Computed values

amorphous gallium-zinc oxide (2:1 Ga:Zn), Ga atom (bonded to 4 O at 1.80 to 1.88 Å), pristine, quenched model 3 by r²SCAN with semicore states (remark: such values missed their lab check; a learned potential made the glass) => ⁷¹Ga quadrupole coupling C_Q (eQV_zz/h) -19.3 MHz
amorphous indium-zinc oxide (5:1 In:Zn), O atom (bonded to 2 In and 1 Zn; to 3 In and 1 Zn without the defect; 2.75 Å from the defect) at an O vacancy (charge +2; the missing O was bonded to 3 In; nearest metals In at 2.3 Å, In at 2.4 Å, In at 2.4 Å, In at 3.2 Å and In at 3.5 Å) by r²SCAN (remark: such values missed their lab check; a learned potential made the glass) => oxygen-17 quadrupolar coupling C_Q 5.01 MHz, asymmetry parameter η of the electric field gradient tensor 0.40
W(110), with half a layer of O in threefold hollows (2×1), band of the rock of CH3 bonded to Si (mixed with the antisymmetric Si-C stretch of CH3 bonded to Si; the 2nd highest in wavenumber of 3 such; 2 modes per cell) at the reacting site after the step SiMe3(NMe2) → SiMe3* + NMe2*, 1.1 nm² cell by r²SCAN+rVV10 (remark: such values missed their lab check in r2SCAN+rVV10; the product may have lower forms) => intensity-weighted mean harmonic frequency 758 cm^-1, harmonic wavenumber ν̃ of the deuterated analogue (D instead of H) 621 cm^-1
Pca2_1 Hf<sub>0.5</sub>Zr<sub>0.5</sub>O<sub>2</sub> (101) slab in vacuum (8 cation layers), 3 HF adsorbed for every 37 Å² of each face, alternately stacked Hf and Zr planes, polar direction parallel to c by r²SCAN on r²SCAN+rVV10 geometries (remark: not checked against measurements; includes the effect of the field from its faces' net charge; it may have no barrier to the lower form; only metastable) => slab energy in excess of the bulk crystal and free HF at 0 K, divided by the total area of both surfaces -0.735 J m-2, relative energy (references: bulk monoclinic P21/c and free HF, 0 K) -156.4 meV per cation
ZrSiO<sub>4</sub> (I4<sub>1</sub>/amd), pair made of a hydrogen interstitial and zirconium-site lanthanum, charge +2, spin 1, about C1 symmetry, nucleus: Si with 4 O at 1.60 to 1.64 Å, 1.64 Å from the atom with the most spin by PBEsol on HSE06 geometries (remark: the defect's images may have set the spin's place; the isotropic part lacks core polarization) => Fermi-contact hyperfine coupling a for silicon-29 10.2 MHz, anisotropic ²⁹Si hyperfine constant b (A∥ = a + 2b) -0.20 MHz
zinc-blende SiGe (F-43m), interstitial F next to interstitial O, an ordered alloy, charge 0, spin 1/2, about Cs symmetry, nucleus: Ge with 3 Si at 2.38 to 2.40 Å and 1 O at 2.61 Å, with the most spin by DD-PBE0 on HSE06 geometries (remark: this charge is never the stable one; sensitive to the k-mesh; the isotropic part lacks core polarization) => ⁷³Ge isotropic HF parameter a -53.2 MHz, ⁷³Ge dipolar hyperfine constant T (A∥ = a<sub>iso</sub> + 2T) -16.4 MHz
Si2ON2 (Cmc21), Li on Si's site by r²SCAN => lithium displacement from the lattice site in the +1 charge state 2.50 Å
amorphous indium-zinc oxide (1:2 In:Zn), 48 Zn atoms, pristine, quenched model 7 by r²SCAN with semicore states (remark: such values missed their lab check; a learned potential made the glass) => mean absolute ⁶⁷Zn quadrupolar coupling constant C_Q over all sites 21.9 MHz, mean zinc-67 quadrupolar coupling magnitude C_Q for the 36 atoms with 4 oxygen nearest neighbours 21.2 MHz, mean zinc-67 quadrupolar coupling magnitude C_Q for the 10 atoms with 5 oxygen nearest neighbours 18.0 MHz
hexagonal La<sub>2</sub>O<sub>3</sub> (P-3m1), lanthanum-site copper, charge +1, spin 1/2, about C1 symmetry, nucleus: Cu with 4 O at 1.84 to 1.88 Å and 2 La at 3.21 Å, part of the defect, 3.65 Å from the atom with the most spin by DD-PBE0 on HSE06 geometries (remark: a lower, rearranged state exists) => spin density integrated over the atom's Voronoi cell -0.001 electrons
amorphous gallium-zinc oxide (1:1 Ga:Zn), Ga atom (bonded to 4 O; 3.11 Å from the defect) at an O vacancy (charge 0; the missing O was bonded to 2 Ga and 1 Zn; nearest metals Ga at 1.2 Å, Ga at 1.7 Å, Zn at 2.7 Å, Ga at 3.1 Å and Zn at 3.3 Å) by r²SCAN (remark: not checked against measurements; a learned potential made the glass; with the core hole its sign may differ) => ΔE<sub>B</sub>(Ga 1s, initial state) with respect to the pristine-film Ga average 0.44 eV, initial-state Ga 1s core-level binding energy shift relative to the same atom in the defect-free structure 0.01 eV
PdSi (Pnma), self-supporting film (orientation (010), thickness 0.52 nm), 3-layer slab by RPBE on rescaled r²SCAN geometries (remark: this method missed its lab check on elements' work functions) => electron work function 4.45 eV
β-Si<sub>3</sub>N<sub>4</sub>, pair made of a nitrogen vacancy and silicon-site carbon, N site in a shell of 3 Si, mean radius 1.74 Å, charge states 0 and -1 with net moments of 1 μB and 0 μB respectively, the 0 state being metastable by DD-r²SCAN (remark: such barriers missed their lab check, and real ones can be far lower) => activation barrier for capture of a hole at charge -1, Marcus model 2.04 eV
Ge on In's site near the interface of amorphous HfO2 on amorphous In3GaZn2O8, 0.7 Å into the amorphous In3GaZn2O8 from interface 2, at a site bonded to 6 O by HSE (remark: one site in one model) => net spin polarization N↑ − N↓ in charge state +1 0.00 Bohr magnetons, shortest interatomic distance from the Ge atom to a bonded neighbour, O, charge state +1 1.790 Å, net atomic charge on the Ge atom from IAO population analysis, charge state +1 1.53 e
gaseous SiF3(iPr-amd), name: (N,N'-diisopropylacetamidinato)trifluorosilane by binary-encounter-Bethe (BEB) theory on Hartree-Fock orbitals with an ωB97M-V threshold (remark: not checked against measurements) => total electron-impact ionization cross section at 70 eV 26.7 Å², total electron-impact ionization cross section at 100 eV 27.0 Å², total electron-impact ionization cross section at 200 eV 22.5 Å², total electron-impact ionization cross section at 500 eV 13.8 Å², total electron-impact ionization cross section at 1000 eV 8.47 Å²
SiO2 on 4H-SiC(11-20), C vacancy (charge -2; 6.9 Å into the 4H-SiC from the interface; nearest its centre are Si at 1.2 Å, Si at 1.8 Å and Si at 1.9 Å) in a stack by PBEsol on HSE06 geometries (remark: atoms' shifts narrowly missed their lab check; one small model of the interface) => defect-induced initial-state C 1s core-level shift for one atom 3.1 Å from the defect center -0.92 eV, mean initial-state C 1s core-electron binding energy shift (ΔCEBE) induced by the defect on 3 atoms lying 3.2 Å from its centre, the lower in value of 2 classes at that radius -0.95 eV, defect-induced C 1s core-level binding energy shift (initial-state approximation, mean of 2 atoms at 3.2 Å from the defect centre, higher-valued of 2 groups there) -0.87 eV, defect-induced initial-state Si 2p core-level shift for one atom 3.2 Å from the defect center -0.89 eV
α-cristobalite SiO2(101) with 4.9 single silanols per nm², loss peak (mostly the Si-O stretch of O bonded to Ge and Si) in the infrared difference spectrum (after less before, reacting groups only, field normal to the surface, 20 cm-1 line width) of the step Ge-O-H* + Hf(NMe2)4 → Ge-O-Hf(NMe2)3* + HNMe2 (earlier: GeCl4 binds at O-H and loses Cl as HCl, then H2O replaces the grafted group's Cl with OH, releasing HCl (three times)), 1.6 nm² cell by r²SCAN+rVV10 (remark: not checked against measurements; the product may have lower forms) => IR intensity loss per cell (equivalent single line of the same peak height) 250 km/mol
vitreous La<sub>2</sub>Si<sub>2</sub>O<sub>7</sub>, reaction La-O + CH3OH → La-OCH3 + H-O of one molecule with one La-O bond, lowest identified by screening such bonds by rev-vdW-DF2 on r²SCAN+rVV10 geometries (remark: barely checked against measurements; a learned potential made the glass; probably about 0.2 eV too low, to judge by coupled cluster on molecules; the search is unsure in glasses with a metal; the molecule may have easier ways to react) => energy of the activated complex relative to the free gas and the bare glass -0.42 eV
Ag (Fm-3m), under [100] uniaxial tensile stress by r²SCAN (remark: past the first instability in r2SCAN) => tensile stress (true) at 42.5% extension 13.3 GPa
HfSi<sub>2</sub> (Cmcm), free-standing [100] NW (diameter 0.47 nm), 4-atom HfSi<sub>3</sub> repeat unit, axial transport at 300 K by PBEsol on rescaled r²SCAN geometries (remark: not checked against measurements) => ballistic-limit conductance (chemical potential shift Δμ = -0.2 eV) 3.83 G₀, ballistic-limit conductance (chemical potential shift Δμ = -0.1 eV) 2.92 G₀, ballistic-limit conductance (chemical potential shift Δμ = +0.1 eV) 2.06 G₀, ballistic-limit conductance (chemical potential shift Δμ = +0.2 eV) 2.42 G₀
bare (0001)-oriented Ru, band of the C-C stretch of CH bonded to two C (mixed with the bend of CH bonded to two C and Ru; C-C stretch of CH bonded to two C and Ru; one mode per cell) at the reacting site before the step C5H5* + H* → CpH (earlier: CpH dissociates at a bond to H), cell area 1.0 nm² by GGA-PBEsol => mean length of the bonds involved in the stretch 1.455 Å
antipolar orthorhombic (Pbca) HfO<sub>2</sub> doped with 6.25 cat.% Nd, charge-compensated by oxygen vacancies on 1.56% of the O sites, epitaxially strained to the (111) plane of the polar phase at -2% biaxial strain, in its own lowest-energy orientation, single Hf<sub>30</sub>Nd<sub>2</sub>O<sub>63</sub> SQS by r²SCAN (remark: not checked against measurements) => short lattice constant of the pseudocubic cell 4.995 Å, intermediate pseudocubic lattice parameter 5.062 Å, long-axis lattice parameter of the pseudocubic cell 5.222 Å
O<sub>2</sub>* dissociation to 2 O* on acac/Rh(211) at 1.7 acac/nm², 1.78 nm² cell, acac: acetylacetonate by harmonic transition-state theory on r²SCAN+rVV10//rev-vdW-DF2 (remark: the same calculation in rev-vdW-DF2 missed its lab check on clean surfaces' barriers; any barrier to entering the layer is left out; the slab's lower magnetic state isn't used) => log10 of the reactive sticking probability at 300 °C, assuming no blocking by the layer 0.0
InP, pair made of phosphorus-site carbon and phosphorus-site carbon, charge +1, spin 1/2, about Cs symmetry, nucleus: In with 3 P at 2.55 to 2.60 Å, with the most spin, mean of 2 alike by DD-PBE0 on HSE06 geometries (remark: this charge is never the stable one; the isotropic part lacks core polarization) => ¹¹⁵In isotropic hyperfine constant 946 MHz, b(¹¹⁵In) (A∥ = a + 2b) 47.6 MHz
decomposition of (CH₃)₂NNH₂* to CH₃N(CH₂)NH₂* + H* over Mo(110) in the presence of coadsorbed cyclopentadienyl (Cp) at 2.3 nm⁻², slab area 1.75 × 10⁻¹⁴ cm² per cell by harmonic transition-state theory on optB88-vdW//rev-vdW-DF2 (remark: the same calculation in rev-vdW-DF2 missed its lab check on clean surfaces' barriers; any barrier to entering the layer is left out; may be too fast, as any rise to the separated fragments isn't counted) => log10 of the reactive sticking probability at 300 °C, assuming no blocking by the layer -0.1
a Si dangling bond (backed by three O) near the interface of SiO2 on Si(001) (model 2), 2.6 Å into the amorphous SiO2 from interface 1, total charge 0, reaction: Si-Cl + H2O → Si-OH + HCl by r²SCAN + harmonic transition-state theory (remark: one path at one site in one model; only H's modes are counted, with one too many at the saddle; no tunnelling; not checked against measurements) => KIE (k<sub>H</sub>/k<sub>D</sub>) of the forward reaction at 125 °C 1.1, KIE (k<sub>H</sub>/k<sub>D</sub>) of the forward reaction at 400 °C 1.1, hydrogen/deuterium rate ratio of the back reaction at 125 °C 0.5, hydrogen/deuterium rate ratio of the back reaction at 400 °C 0.7
N_O defect near the interface between amorphous Al<sub>2</sub>O<sub>3</sub> and the amorphous InGaZn<sub>4</sub>O<sub>7</sub> beneath it, within a-Al<sub>2</sub>O<sub>3</sub>, 2.3 Å beyond interface 1, first shell of 4 Al by HSE (remark: one site in one model; the glass itself may hold the carrier; includes a wider rearrangement of the stack; not converged with the cell's size; this method missed its lab check; includes rebonding) => unrelaxed trap level (+5 → +4, initial-state geometry) above the valence band top of amorphous InGaZn<sub>4</sub>O<sub>7</sub> 2.24 eV, lattice relaxation energy following the vertical +5 → +4 transition 1.80 eV, ΔQ (+5/+4) 3.9 amu^½ Å
AlN, pair made of nitrogen-site oxygen and aluminum-site boron, charge 0, spin 1/2, about Cs symmetry, nucleus: Al with 4 N at 1.88 to 1.94 Å, 3.25 Å from the atom with the most spin by DD-PBE0 on HSE06 geometries => quadrupole coupling constant C<sub>Q</sub>(²⁷Al) -2.38 MHz, spin density integrated over the atom's Voronoi cell 0.021 electrons
Mg diffusion along the coincidence interface of Ir(111) with Ti-terminated TiN(111), matched at 16:13 surface cells, rotated by 13.9°, TiN strained by 0.8% and 0.8% by RPBE (remark: the same calculation in r2SCAN missed its lab check; an idealized interface; metastable, as the host can rebuild around the defect) => activation enthalpy of diffusion in the [-101] direction, including any defect formation enthalpy 3.54 eV, activation enthalpy of diffusion in the [1-21] direction, including any defect formation enthalpy 3.54 eV, activation energy in the easiest direction minus the bulk value -0.43 eV, ΔQ + E<sub>seg</sub> for the direction of lowest activation energy, with ΔQ = Q<sub>gb</sub> − Q<sub>bulk</sub> -0.57 eV
reaction Ni(acac)2* → Ni(CH3C(O)CHC(CH2)O)(acac)* + H* on Ni/Si-terminated NiSi(111) precovered with 3.9 I per nm², 1.54 nm² cell, acac: acetylacetonate by rev-vdW-DF2 (remark: this method missed its lab check on clean surfaces' barriers; it binds differently on the clean surface) => transition-state energy relative to that on the clean surface, both referenced to the gas phase 1.48 eV
saddle-point configuration for an inward B hop at the Si-terminated ZrSi<sub>2</sub>(021) surface, axes c < a < b, 1.6 B atoms/nm², between its most stable site on the surface and that up to 2.58 Å deep by rev-vdW-DF2 (remark: the saddle leads to a state with a displaced host atom) => B height above the topmost atoms of the clean surface -1.89 Å, minimum B–Si interatomic distance 2.07 Å, minimum B–Zr interatomic distance 2.55 Å, Bader charge on B -1.27 e
cubic BN (F-43m) with S at 3.12% of the N positions and a dopant density of 2.7 × 10²¹ /cm³, neutral dopants in a periodic supercell, undoped r2SCAN lattice parameters, without SOC by HSE06 on r²SCAN geometries (remark: not checked against measurements) => VBM shift upon doping, with host-core alignment 0.018 eV, retained spectral weight at the valence band maximum (VBM) 98 %, atom-projected weight of S at the valence band edge E<sub>V</sub> 4.2 %, ΔE<sub>C</sub> on doping (host-core aligned) -0.338 eV, spectral weight retained by the conduction band edge 98 %, S share of the CB edge 7.4 %
gaseous GaMe2(GeH3), name: (germyl)dimethylgallium by binary-encounter-Bethe (BEB) theory on Hartree-Fock orbitals with an ωB97M-V threshold (remark: this method missed its lab check) => maximum total electron-impact ionization cross section 13.8 Å²